Simulation summary

formula	space group	case	method	result
Co<sub>8</sub>PdRu	P2/m	-3% biaxial strain parallel to (010)	DFT-PBEsol	lattice constant a 5.972 Å; lattice constant b 2.589 Å; lattice constant c 7.241 Å; density 10.43 g/cm³; mean distance to the nearest neighbour 2.389 Å; shortest distance from Pd to its first shell of neighbours 2.461 Å
As<sub>6</sub>Co<sub>11</sub>Mg<sub>3</sub>P	Pm	-	DFT-PBE	lattice constant a 9.323 Å; lattice constant b 3.627 Å; lattice constant c 9.371 Å; β of the conventional cell 119.7 °
Si<sub>4</sub>TiVZr<sub>2</sub>	Pmm2	under an applied pressure of 3 GPa	DFT (r2SCAN)	lattice constant a 3.604 Å; lattice constant b 7.369 Å; lattice constant c 4.790 Å; density 5.139 g/cm³; mean distance to the nearest neighbour 2.556 Å; shortest distance from V to its first shell of neighbours 2.484 Å
tetragonal CaCdMnO4	I4mm, No. 107	-	DFT-PBEsol	lattice constant a 3.654 Å; lattice constant c 11.82 Å; density 5.708 g/cm³; mean distance to the nearest neighbour 1.972 Å